DFT-PBEsol predicts that Zr2CSe MAX phase has a shear modulus μ of 115 GPa and an E-modulus of 281 GPa.

r²SCAN+rVV10 predicts that tetragonal Ba3Fe2O6 (No. 139) has a shear modulus μ of 50 GPa and an E-modulus of 129 GPa.

r²SCAN+rVV10 gives orthorhombic AuIn32As7P24 (No. 35) a shear modulus μ of 29 GPa and an E-modulus of 76 GPa.

r²SCAN+rVV10 gives Hf2InC MAX phase (P63/mmc) a shear modulus μ of 105 GPa and an E-modulus of 252 GPa.

DFT-r2SCAN gives orthorhombic LuPd2Cu (No. 62) a shear modulus μ of 32 GPa and an E-modulus of 90 GPa.

DFT-PBEsol predicts that monoclinic Cu2ZrTe3 (No. 12) has a shear modulus μ of 25 GPa and an E-modulus of 64 GPa.

DFT-r2SCAN gives Ta2Ni3 (P4/nmm) a shear modulus μ of 91 GPa and an E-modulus of 241 GPa.

DFT-PBEsol gives Ta4Ni9Cu3 (Pmm2) a shear modulus μ of 83 GPa and an E-modulus of 223 GPa.

DFT-r2SCAN predicts that tetragonal ScCuGa5 (No. 123) has a shear modulus μ of 31 GPa and an E-modulus of 82 GPa.

DFT-r2SCAN predicts that MgHgSe2 (Pmn21) has a shear modulus μ of 15 GPa and an E-modulus of 42 GPa.

DFT-r2SCAN gives triclinic SrGeO3 (No. 2) a shear modulus μ of 34 GPa and an E-modulus of 88 GPa.

r²SCAN+rVV10 gives kesterite Cu2ZnSiTe4 a shear modulus μ of 28 GPa and an E-modulus of 73 GPa.

DFT-r2SCAN predicts that alpha-TiO (C2/m) has a shear modulus μ of 122 GPa and an E-modulus of 305 GPa.

r²SCAN+U predicts that monoclinic Bi7Cu16NbO32 (No. 5) has a shear modulus μ of 52 GPa and an E-modulus of 141 GPa.

DFT-r2SCAN gives triclinic Ba4Sn11OsO16 (No. 1) a shear modulus μ of 18 GPa and an E-modulus of 45 GPa.

DFT-r2SCAN predicts that cubic Ti3GaC (No. 221) has a shear modulus μ of 105 GPa and an E-modulus of 260 GPa.

DFT-r2SCAN predicts that tetragonal TmPt8 (No. 139) has a shear modulus μ of 80 GPa and an E-modulus of 216 GPa.

r²SCAN+rVV10 predicts that Ca5ZnO6 (C2) has a shear modulus μ of 70 GPa and an E-modulus of 176 GPa.

r²SCAN+rVV10 predicts that tetragonal Sc2AlSi2 (No. 127) has a shear modulus μ of 82 GPa and an E-modulus of 197 GPa.

DFT-r2SCAN gives orthorhombic La3PtSn (No. 62) a shear modulus μ of 23 GPa and an E-modulus of 59 GPa.

DFT-r2SCAN gives monoclinic Mg2TeO5 (No. 15) a shear modulus μ of 75 GPa and an E-modulus of 190 GPa.

DFT-r2SCAN gives Na2BrCl (R-3m) a shear modulus μ of 15 GPa and an E-modulus of 38 GPa.

DFT-r2SCAN predicts that orthorhombic TaNb4C5 (No. 71) has a shear modulus μ of 218 GPa and an E-modulus of 532 GPa.

r²SCAN+rVV10 gives tetragonal Cs2HgF4 (No. 139) a shear modulus μ of 11 GPa and an E-modulus of 31 GPa.